Computed values

BiNa2Sb (space group P21/c, no. 14) / r²SCAN+rVV10 / shear modulus: 8.3 GPa / Young's modulus (Y): 21.9 GPa
Ag2O2Pd (space group Immm, no. 71) / r²SCAN / shear modulus: 20 GPa / Young's modulus (Y): 57 GPa
Al2NiTb (space group Cmcm, no. 63) / r²SCAN / shear modulus: 62 GPa / Young's modulus (Y): 153 GPa
lepidocrocite (FeO2H) (space group Cmcm) / r²SCAN / shear modulus: 69 GPa / Young's modulus (Y): 183 GPa
B2Ir3Li2 (space group Pbam, no. 55) / GGA-PBE / shear modulus: 96 GPa / Young's modulus (Y): 247 GPa
Cu2Sn2Th (space group P4/nmm, no. 129) / r²SCAN / shear modulus: 31 GPa / Young's modulus (Y): 84.4 GPa
Al2Ni3V (space group P-3m1, no. 164) / r²SCAN / shear modulus: 84 GPa / Young's modulus (Y): 221 GPa
AgMg2 (space group Pnma, no. 62) / GGA-PBE / shear modulus: 20 GPa / Young's modulus (Y): 54 GPa
H2O10P3V (space group P21/c, no. 14) / r²SCAN+U / shear modulus: 26.2 GPa / Young's modulus (Y): 62 GPa
B2CHo (space group Pbam, no. 55) / GGA-PBE / shear modulus: 145 GPa / Young's modulus (Y): 344 GPa
BaHgSn (space group P63/mmc, no. 194) / r²SCAN+rVV10 / shear modulus: 26 GPa / Young's modulus (Y): 65 GPa
TbCrB4 (space group Cmmm) / GGA-PBE / shear modulus: 202.9 GPa / Young's modulus (Y): 460 GPa
O2Te (space group P21/c, no. 14) / r²SCAN+rVV10 / shear modulus: 32 GPa / Young's modulus (Y): 75 GPa; vs measured: O2Te (P41212): Young's modulus = 45 GPa; O2Te (paratellurite, P41212): shear modulus = 19 GPa (298 K, isotropic average)
Cd2O8Pt3 (space group C2/m, no. 12) / r²SCAN / shear modulus: 44 GPa / Young's modulus (Y): 119 GPa
AsCrO4 (space group P21/c, no. 14) / GGA-PBE / shear modulus: 118 GPa / Young's modulus (Y): 296 GPa
Tl2HgGeSe4 (space group I-42m) / r²SCAN / shear modulus: 11 GPa / Young's modulus (Y): 30 GPa
PRhTi (space group Pnma, no. 62), spin polarization neglected / r²SCAN / shear modulus: 110 GPa / Young's modulus (Y): 283 GPa
LuTaCS (space group R3m) / GGA-PBE / shear modulus: 121 GPa / Young's modulus (Y): 292 GPa
Ag2Gd (space group I4/mmm, no. 139) / r²SCAN / shear modulus: 28.5 GPa / Young's modulus (Y): 76 GPa
Cl6Rb2Sn (space group Fm-3m, no. 225) / r²SCAN+rVV10 / shear modulus: 10 GPa / Young's modulus (Y): 25 GPa
EuLu2ZnAl2 (space group I4/mmm) / r²SCAN / shear modulus: 36 GPa / Young's modulus (Y): 89 GPa
EuGaSi (space group P63/mmc, no. 194) / r²SCAN / shear modulus: 52.6 GPa / Young's modulus (Y): 124 GPa
CaB6 (space group Pm-3m) / GGA-PBE / shear modulus: 85 GPa / Young's modulus (Y): 214 GPa; vs measured: Young's modulus = 452 GPa (CaB6 type)
Cl4Cs2O2Os (space group I4/mmm, no. 139) / r²SCAN+rVV10 / shear modulus: 8 GPa / Young's modulus (Y): 21 GPa
Al3Mg5Y4 (space group P-6m2, no. 187) / r²SCAN / shear modulus: 38 GPa / Young's modulus (Y): 93 GPa
LiMgPdSn-type CoFeGeMn / r²SCAN / shear modulus: 97 GPa / Young's modulus (Y): 251 GPa
RbSeTl (space group P-43m, no. 215) / r²SCAN+rVV10 / shear modulus: 13 GPa / Young's modulus (Y): 32 GPa
O6TeWZn (space group P21212, no. 18) / r²SCAN / shear modulus: 30.4 GPa / Young's modulus (Y): 79 GPa
C2Co2Y (space group P63/mmc, no. 194) / r²SCAN / shear modulus: 111 GPa / Young's modulus (Y): 284 GPa
CLiNO (space group Cm, no. 8) / GGA-PBE / shear modulus: 11 GPa / Young's modulus (Y): 28 GPa
Lu2S3 (space group Fddd) / GGA-PBE / shear modulus: 34 GPa / Young's modulus (Y): 84 GPa
Cu2GaISe2 (space group I-4m2, no. 119) / r²SCAN+rVV10 / shear modulus: 25 GPa / Young's modulus (Y): 65 GPa